| Compound | Symmetry | Functional | Remark | Result | experimental value |
|---|---|---|---|---|---|
| Au2IrMg3 | P4/mmm | MACE-MPA-0 (machine-learned potential) | - | arithmetic mean of the Voigt and Reuss shear moduli 35.45 GPa; VRH-averaged elastic modulus E 94.48 GPa; elastic constant C11 128.3 GPa; elastic constant C12 76.82 GPa; elastic constant C13 85.09 GPa; elastic constant C33 101.3 GPa | - |
| ZrBi2CaO6 | R3 | LDA | - | arithmetic mean of the Voigt and Reuss shear moduli 36.13 GPa; VRH-averaged elastic modulus E 97.29 GPa; elastic constant C11 187.6 GPa; elastic constant C12 128.2 GPa; elastic constant C13 65.56 GPa | - |
| ordered In0.2Al0.8N | R-3m | PET-MAD-S 1.6+D3(BJ) (machine-learned potential) | - | arithmetic mean of the Voigt and Reuss shear moduli 172.1 GPa; VRH-averaged elastic modulus E 420.1 GPa; elastic constant C11 519.5 GPa; elastic constant C12 144.7 GPa; elastic constant C13 81.42 GPa; elastic constant C33 601.2 GPa | - |
| ordered PbSe0.5S1.5 | Fmm2 | PET-MAD-S 1.6 (machine-learned potential) | - | arithmetic mean of the Voigt and Reuss shear moduli 23.71 GPa; VRH-averaged elastic modulus E 61.43 GPa; frequency of the highest optical mode at Γ in the computed cell 440.5 1/cm; Poisson's ratio (Voigt–Reuss–Hill average) 0.295; polycrystalline P-wave velocity 3.525 km/s; speed of sound (shear waves, polycrystal) 1.900 km/s | - |
| Ca2ZrTiO6 | C2/m | SevenNet-l3i5 (machine-learned potential) | - | arithmetic mean of the Voigt and Reuss shear moduli 81.71 GPa; VRH-averaged elastic modulus E 209.7 GPa; Poisson's ratio (Voigt–Reuss–Hill average) 0.283; polycrystalline P-wave velocity 8.038 km/s; speed of sound (shear waves, polycrystal) 4.420 km/s; Θ_D (elastic) 631.8 K | - |
| Al4N2AsSb | Pmm2 | PET-OMAD-S (machine-learned potential) | doubtful: it relaxed to a cell whose proportions differ from the given one's by over 8% | arithmetic mean of the Voigt and Reuss shear moduli 36.49 GPa; VRH-averaged elastic modulus E 95.79 GPa; Poisson's ratio (Voigt–Reuss–Hill average) 0.312; polycrystalline P-wave velocity 5.668 km/s; speed of sound (shear waves, polycrystal) 2.960 km/s; Θ_D (elastic) 386.7 K | - |
| PtIrCa2N2 | Pmmm | SevenNet-l3i5 (machine-learned potential) | - | arithmetic mean of the Voigt and Reuss shear moduli 34.03 GPa; VRH-averaged elastic modulus E 90.73 GPa; Poisson's ratio (Voigt–Reuss–Hill average) 0.333; polycrystalline P-wave velocity 4.065 km/s; speed of sound (shear waves, polycrystal) 2.035 km/s; Θ_D (elastic) 265.9 K | - |
| ordered HfSiTe0.5Se0.5 | P4mm | PET-MAD-S 1.6 (machine-learned potential) | - | arithmetic mean of the Voigt and Reuss shear moduli 48.11 GPa; VRH-averaged elastic modulus E 111.5 GPa; elastic constant C11 197.4 GPa; elastic constant C12 50.93 GPa; elastic constant C13 26.42 GPa; elastic constant C33 38.97 GPa | - |
| AuZnRhSc | Pmmm | PET-MAD-S 1.6 (machine-learned potential) | - | arithmetic mean of the Voigt and Reuss shear moduli 47.88 GPa; VRH-averaged elastic modulus E 128.7 GPa; Poisson's ratio (Voigt–Reuss–Hill average) 0.344; polycrystalline P-wave velocity 4.331 km/s; speed of sound (shear waves, polycrystal) 2.113 km/s; Θ_D (elastic) 281.2 K | - |
| GaV5 | Cmmm | PET-MAD-S 1.6 (machine-learned potential) | - | arithmetic mean of the Voigt and Reuss shear moduli 54.64 GPa; VRH-averaged elastic modulus E 147.3 GPa; Poisson's ratio (Voigt–Reuss–Hill average) 0.348; polycrystalline P-wave velocity 5.928 km/s; speed of sound (shear waves, polycrystal) 2.865 km/s; Θ_D (elastic) 402.7 K | - |
| W3NbGeSi7 | P4mm | PET-MAD-S 1.6 (machine-learned potential) | - | arithmetic mean of the Voigt and Reuss shear moduli 161.1 GPa; VRH-averaged elastic modulus E 375.7 GPa; elastic constant C11 331.7 GPa; elastic constant C12 108.0 GPa; elastic constant C13 93.44 GPa; elastic constant C33 447.2 GPa | - |
| PtTiS2Se2 | Cm | PET-MAD-S 1.6+D3(BJ) (machine-learned potential) | - | arithmetic mean of the Voigt and Reuss shear moduli 23.79 GPa; VRH-averaged elastic modulus E 59.81 GPa; Poisson's ratio (Voigt–Reuss–Hill average) 0.257 | - |
| Sn3InAg4Sb4 | Pm | PET-OMAD-S (machine-learned potential) | - | arithmetic mean of the Voigt and Reuss shear moduli 10.37 GPa; VRH-averaged elastic modulus E 29.64 GPa; frequency of the highest optical mode at Γ in the computed cell 158.9 1/cm; ΔE_mix vs. Ima2 AgInSb and Ima2 AgSnSb 0.327 meV per atom; Poisson's ratio (Voigt–Reuss–Hill average) 0.429; polycrystalline P-wave velocity 3.154 km/s | - |
| Ga6Ca4O13 | I-43m | PBEsol | - | arithmetic mean of the Voigt and Reuss shear moduli 26.37 GPa; VRH-averaged elastic modulus E 72.27 GPa; elastic constant C11 122.7 GPa; elastic constant C12 77.64 GPa; elastic constant C44 29.31 GPa | - |
| GaPOSeS2 | P1 | MACE-MPA-0 (machine-learned potential) | - | arithmetic mean of the Voigt and Reuss shear moduli 14.22 GPa; VRH-averaged elastic modulus E 34.97 GPa; frequency of the highest optical mode at Γ in the computed cell 910.4 1/cm; ΔE_mix vs. P1 GaPOS3 and P1 GaPOSe3 0.592 meV per atom; Poisson's ratio (Voigt–Reuss–Hill average) 0.229; polycrystalline P-wave velocity 3.615 km/s | - |
| BiSn2Be2Sb3 | C2 | MACE-MPA-0 (machine-learned potential) | - | arithmetic mean of the Voigt and Reuss shear moduli 21.50 GPa; VRH-averaged elastic modulus E 57.05 GPa; Poisson's ratio (Voigt–Reuss–Hill average) 0.327; polycrystalline P-wave velocity 3.751 km/s; speed of sound (shear waves, polycrystal) 1.903 km/s; Θ_D (elastic) 206.7 K | - |
| V5ZrC6 | P4/mmm | PET-MAD-S 1.6 (machine-learned potential) | - | arithmetic mean of the Voigt and Reuss shear moduli 150.9 GPa; VRH-averaged elastic modulus E 371.4 GPa; elastic constant C11 419.3 GPa; elastic constant C12 166.7 GPa; elastic constant C13 92.12 GPa; elastic constant C33 525.0 GPa | - |
| Al2IrRu2Mo | I4mm | PET-OMAD-S (machine-learned potential) | - | arithmetic mean of the Voigt and Reuss shear moduli 117.3 GPa; VRH-averaged elastic modulus E 303.0 GPa; frequency of the highest optical mode at Γ in the computed cell 386.3 1/cm; ΔE_mix vs. P4/mmm MoIr3Al2 and P4/mmm MoRu3Al2 -6.738 meV per atom; Poisson's ratio (Voigt–Reuss–Hill average) 0.291; polycrystalline P-wave velocity 5.993 km/s | - |
| MgCd5S4Te2 | P3m1 | PET-OMat-S (machine-learned potential) | - | arithmetic mean of the Voigt and Reuss shear moduli 16.03 GPa; VRH-averaged elastic modulus E 43.01 GPa; elastic constant C11 65.51 GPa; elastic constant C12 35.56 GPa; elastic constant C13 32.55 GPa; elastic constant C33 73.95 GPa | - |
| BaO | F-43m | PBEsol | - | arithmetic mean of the Voigt and Reuss shear moduli 9.78 GPa; VRH-averaged elastic modulus E 27.67 GPa; E − E_rocksalt 66.31 meV per atom; Poisson's ratio (Voigt–Reuss–Hill average) 0.415; polycrystalline P-wave velocity 3.649 km/s | BaO (rock salt, Fm-3m): shear modulus 36.7 GPa (280 K, adiabatic, Hill average of single-crystal constants, ultrasonic pulse), Poisson's ratio 0.297 (298 K, adiabatic, Hill average of single-crystal constants, ultrasonic pulse), longitudinal speed of sound 4.528 km/s (296 K, adiabatic, Hill average of single-crystal constants, ultrasonic pulse) |
| ZrAg2Au | I4/mmm | MACE-MPA-0 (machine-learned potential) | - | arithmetic mean of the Voigt and Reuss shear moduli 31.62 GPa; VRH-averaged elastic modulus E 86.85 GPa; elastic constant C11 140.9 GPa; elastic constant C12 99.82 GPa; elastic constant C13 102.5 GPa; elastic constant C33 135.2 GPa | - |
| Sn3Al3Sr2BaH3 | R3 | MACE-MPA-0 (machine-learned potential) | - | arithmetic mean of the Voigt and Reuss shear moduli 26.39 GPa; VRH-averaged elastic modulus E 65.42 GPa; elastic constant C11 94.79 GPa; elastic constant C12 33.78 GPa; elastic constant C13 24.26 GPa; elastic constant C33 47.67 GPa | - |
| Na3Fr2I5 | C2/m | r2SCAN | - | arithmetic mean of the Voigt and Reuss shear moduli 5.71 GPa; VRH-averaged elastic modulus E 14.87 GPa; Poisson's ratio (Voigt–Reuss–Hill average) 0.301; polycrystalline P-wave velocity 2.175 km/s; speed of sound (shear waves, polycrystal) 1.161 km/s; Θ_D (elastic) 108.5 K | - |
| Ga2InBAs2P2 | Cm | PBEsol | - | arithmetic mean of the Voigt and Reuss shear moduli 48.50 GPa; VRH-averaged elastic modulus E 121.2 GPa; frequency of the highest optical mode at Γ in the computed cell 624.7 1/cm; ΔE_mix vs. Cm InGa2BAs4 and Cm InGa2BP4 -2.663 meV per atom; Poisson's ratio (Voigt–Reuss–Hill average) 0.249; empirical Vickers hardness estimate 7.324 GPa | - |
| CuCo3Ta2 | R-3m | SevenNet-l3i5 (machine-learned potential) | - | arithmetic mean of the Voigt and Reuss shear moduli 66.66 GPa; VRH-averaged elastic modulus E 182.8 GPa; elastic constant C11 345.0 GPa; elastic constant C12 173.3 GPa; elastic constant C13 183.4 GPa; elastic constant C33 355.6 GPa | - |
| NbYS4 | C2/c | PBEsol | - | arithmetic mean of the Voigt and Reuss shear moduli 33.61 GPa; VRH-averaged elastic modulus E 88.61 GPa; Poisson's ratio (Voigt–Reuss–Hill average) 0.318; polycrystalline P-wave velocity 5.535 km/s; speed of sound (shear waves, polycrystal) 2.857 km/s; Θ_D (elastic) 346.1 K | - |
| Hg2Cd4SeTe5 | P3m1 | MACE-MPA-0 (machine-learned potential) | - | arithmetic mean of the Voigt and Reuss shear moduli 12.10 GPa; VRH-averaged elastic modulus E 32.44 GPa; elastic constant C11 52.53 GPa; elastic constant C12 30.13 GPa; elastic constant C13 20.28 GPa; elastic constant C33 58.08 GPa | - |
| Hg2Mg3ZnS6 | Cm | MACE-MPA-0 (machine-learned potential) | - | arithmetic mean of the Voigt and Reuss shear moduli 18.81 GPa; VRH-averaged elastic modulus E 50.72 GPa; frequency of the highest optical mode at Γ in the computed cell 329.7 1/cm; ΔE_mix vs. R3m HgZn2S3 and R3m HgMg2S3 2.652 meV per atom; Poisson's ratio (Voigt–Reuss–Hill average) 0.348; polycrystalline P-wave velocity 4.370 km/s | - |
| InAl4P2N3 | R3m | PET-OMat-S (machine-learned potential) | - | arithmetic mean of the Voigt and Reuss shear moduli 54.44 GPa; VRH-averaged elastic modulus E 140.4 GPa; elastic constant C11 178.9 GPa; elastic constant C12 62.56 GPa; elastic constant C13 68.85 GPa; elastic constant C33 255.5 GPa | - |
| Na3SeO4H | P-43m | PBEsol | - | arithmetic mean of the Voigt and Reuss shear moduli 15.39 GPa; VRH-averaged elastic modulus E 40.58 GPa; elastic constant C11 50.90 GPa; elastic constant C12 30.52 GPa; elastic constant C44 20.29 GPa | - |
| Ca2BaPAs | P4mm | PET-MAD-S 1.6 (machine-learned potential) | - | arithmetic mean of the Voigt and Reuss shear moduli 16.94 GPa; VRH-averaged elastic modulus E 42.56 GPa; elastic constant C11 57.24 GPa; elastic constant C12 9.31 GPa; elastic constant C13 21.05 GPa; elastic constant C33 44.23 GPa | - |
| Cd2HgZnSe4 | P-4m2 | PBEsol | - | arithmetic mean of the Voigt and Reuss shear moduli 17.33 GPa; VRH-averaged elastic modulus E 47.04 GPa; elastic constant C11 82.53 GPa; elastic constant C12 33.13 GPa; elastic constant C13 48.53 GPa; elastic constant C33 69.72 GPa | - |